Simulation summary

chalcopyrite CuAlSe2 (I-42d)
functional: SCAN
energy of formation: -0.72 eV/atom

Cr2InCl6 (P-31m)
functional: GGA-PBEsol
bulk modulus: 23 GPa

RhPd5 (P4/mmm), (101) surface, 10.6 Å film
functional: r²SCAN+SOC
remark: doubtful: it includes the strain energy of another functional's geometry
surface energy: 1.90 J/m2

CaScTiPt2 (I-4m2)
functional: SevenNet-0 (machine-learned potential)
lowest optical phonon at the zone centre (negative if imaginary): 52.28 cm⁻¹

ZnTiF6 (R-3)
functional: HSE
computed smallest direct gap: 6.575 eV

(010) NbRu4CuAl4 surface (Amm2), 4.2 Å thick film
functional: BEEF-vdW
density of states within about 0.2 eV of the Fermi level: 0.712 states/eV per atom

Sr3Zn2Sn4, (110) film, film thickness ~9 Å, plane indexed on the ordered lattice, Pb replacing the outermost Sn atoms
functional: mBEEF
density of states within about 0.2 eV of the Fermi level: 0.501 states/eV per atom

(010) HfPdSb surface (Pnma), 4.4 Å thick film
functional: GGA-PBEsol
computed band gap: 0.00 eV

Pb8S4SeTe3 (P-1), neutral Pb on the S site (site 1 of 2), 32-site supercell, all Δμ = 0 relative to the elemental phases
functional: GGA-PBEsol
defect formation energy: 2.73 eV

TiCu3Zn4 (P4/mmm)
functional: BEEF-vdW
density of states within about 0.4 eV of the Fermi level: 0.492 states/eV per atom

KZnP, (11-20) film, ca. 8 Å thick, outermost potassium exchanged for rubidium
functional: GGA-PBEsol
computed band gap: 1.31 eV

Co3Zn (P-6m2), (11-20) surface, 7.5 Å film
functional: r²SCAN+rVV10
remark: doubtful
spin polarisation near the Fermi level: -48.72 %